First-principles data

BaSnF6 [R-3] by DFT-r2SCAN => centroid of the Ba-projected phonon DOS 92 1/cm, centroid of the Sn-projected phonon DOS 220 1/cm, centroid of the F-projected phonon DOS 291 1/cm
orthorhombic calcium selenite [Pnma, orthorhombic] by DFT-r2SCAN => centroid of the Ca-projected phonon DOS 209 1/cm, centroid of the Se-projected phonon DOS 255 1/cm, centroid of the O-projected phonon DOS 412 1/cm
rhombohedral Ba₂TiO₃(TeO₃) [R3, rhombohedral] by DFT-r2SCAN => centroid of the Ba-projected phonon DOS 93 1/cm, centroid of the Ti-projected phonon DOS 327 1/cm, centroid of the Te-projected phonon DOS 187 1/cm, centroid of the O-projected phonon DOS 338 1/cm
C14H16N14Zn [C2/m] by r2SCAN+rVV10 => centroid of the Zn-projected phonon DOS 154 1/cm, centroid of the C-projected phonon DOS 862 1/cm, centroid of the N-projected phonon DOS 711 1/cm, centroid of the H-projected phonon DOS 1674 1/cm
orthorhombic MnGaSe₃ [Cmc2₁, orthorhombic] by r2SCAN+rVV10 => centroid of the Mn-projected phonon DOS 176 1/cm, centroid of the Ga-projected phonon DOS 173 1/cm, centroid of the Se-projected phonon DOS 139 1/cm
MgIn2N2 [R-3m] by DFT-r2SCAN => centroid of the Mg-projected phonon DOS 247 1/cm, centroid of the In-projected phonon DOS 150 1/cm, centroid of the N-projected phonon DOS 445 1/cm
tetragonal BaSr₂CaSb₂O [I4mm, tetragonal] by r2SCAN+rVV10 => centroid of the Ba-projected phonon DOS 82 1/cm, centroid of the Sr-projected phonon DOS 125 1/cm, centroid of the Ca-projected phonon DOS 140 1/cm, centroid of the Sb-projected phonon DOS 94 1/cm, centroid of the O-projected phonon DOS 308 1/cm
BaSe [Pm-3m] by r2SCAN+rVV10 => centroid of the Ba-projected phonon DOS 73 1/cm, centroid of the Se-projected phonon DOS 109 1/cm
triclinic AuSc₃O₆ [P-1, triclinic] by DFT-r2SCAN => centroid of the Au-projected phonon DOS 163 1/cm, centroid of the Sc-projected phonon DOS 267 1/cm, centroid of the O-projected phonon DOS 444 1/cm
trigonal InGaWO₆ [P-31c, trigonal] by DFT-r2SCAN => centroid of the In-projected phonon DOS 159 1/cm, centroid of the Ga-projected phonon DOS 225 1/cm, centroid of the W-projected phonon DOS 182 1/cm, centroid of the O-projected phonon DOS 468 1/cm
TiFeRhGa [F-43m] by DFT-r2SCAN => DOS-weighted average phonon frequency ωav 211 1/cm, Debye temperature ΘD based on the mean phonon frequency ⟨ω⟩ 405 K, max. phononic bandgap width 0 1/cm, zero-point energy (ZPE) 39.3 meV atom⁻¹, specific heat capacity at constant volume cV (T = 298 K) 0.330 kJ/(kg K)
orthorhombic LaNi₄Si [Cmmm, orthorhombic] by DFT-r2SCAN => centroid of the La-projected phonon DOS 111 1/cm, centroid of the Ni-projected phonon DOS 175 1/cm, centroid of the Si-projected phonon DOS 289 1/cm
triclinic zinc hexafluoroarsenate [P-1, triclinic] by r2SCAN+rVV10 => centroid of the Zn-projected phonon DOS 179 1/cm, centroid of the As-projected phonon DOS 347 1/cm, centroid of the F-projected phonon DOS 360 1/cm
Ba4MnSb3O12 [Im-3m] by r2SCAN+U => DOS-weighted average phonon frequency ωav 262 1/cm, Debye temperature ΘD based on the mean phonon frequency ⟨ω⟩ 502 K, max. phononic bandgap width 43 1/cm, zero-point energy (ZPE) 48.7 meV atom⁻¹, specific heat capacity at constant volume cV (T = 298 K) 0.368 kJ/(kg K)
hexagonal WCo₇ [P-6m2, hexagonal] by DFT-r2SCAN => centroid of the W-projected phonon DOS 132 1/cm, centroid of the Co-projected phonon DOS 204 1/cm
orthorhombic Cs₂CoSiO₄ [Cmc2₁, orthorhombic] by r2SCAN+U => centroid of the Cs-projected phonon DOS 68 1/cm, centroid of the Co-projected phonon DOS 208 1/cm, centroid of the Si-projected phonon DOS 567 1/cm, centroid of the O-projected phonon DOS 434 1/cm